Task: estimate the PET-OMAD-S (machine-learned potential) result for TiRh2 (010) [No. 65] (11.8 Å film).
Answer: surface energy per unit area 2.37 J m-2

Task: estimate the HSE06 hybrid DFT result for the (100) surface of Pb2SnSSe2 [Imm2] (4.2 Å film).
Answer: mean NN distance 2.714 Å, separation of the film's two opposite outermost atomic planes 2.086 Å and shortest interatomic distance 2.595 Å